TcAlGe (P4/mmm) was studied in DFT-r2SCAN, where its energy of formation equals -0.41 eV/atom.
monoclinic MgTi2N3 (C2/m) was studied in DFT-r2SCAN, where its energy of formation equals -1.70 eV/atom.
Experimentally, PdCl2 (Pnnm) has a formation enthalpy of -189.9 kJ/mol (298 K). Within DFT-r2SCAN, orthorhombic PdCl2 (Pnnm) is found to have an energy of formation of -0.63 eV/atom.
rhombohedral TlLaSe2 (R-3m) was studied in r2SCAN+rVV10, where its energy of formation equals -1.65 eV/atom.
rhombohedral K4ZnBi2 (R-3m) was studied in HSE06+D3, where its energy of formation equals -0.39 eV/atom.
Within DFT-r2SCAN, Zr4BeB7 (P-6m2) is found to have an energy of formation of -0.97 eV/atom.
delafossite CuRhO2 (R-3m) was studied in r2SCAN+U, where its energy of formation equals -0.88 eV/atom.
Within DFT-r2SCAN, Al2BC (R3m) (no spin) is found to have an energy of formation of 0.15 eV/atom.
monoclinic Ti4Be5Si3 (P2/m) was studied in DFT-r2SCAN, where its energy of formation equals -0.49 eV/atom.
Within DFT-HSE06, orthorhombic Ag5Ta3F20 (Cmm2) is found to have an energy of formation of -2.58 eV/atom.
Within DFT-r2SCAN, PbTiTeO6 (Pna21) is found to have an energy of formation of -1.91 eV/atom.
Within r2SCAN+rVV10, Al5Pb2Te2 (P4/m) is found to have an energy of formation of -0.04 eV/atom.
Within DFT-r2SCAN, Sc8Bi7Se (Fm-3m) is found to have an energy of formation of -0.95 eV/atom.
Within r2SCAN+U, trigonal Ta2V4O9 (P-3c1) is found to have an energy of formation of -2.69 eV/atom.
rhombohedral Li2BaY4Te6 (R3m) was studied in DFT-r2SCAN, where its energy of formation equals -1.52 eV/atom.
Within HSE06+D3, rhombohedral Na4SrSb2 (R-3m) is found to have an energy of formation of -0.72 eV/atom.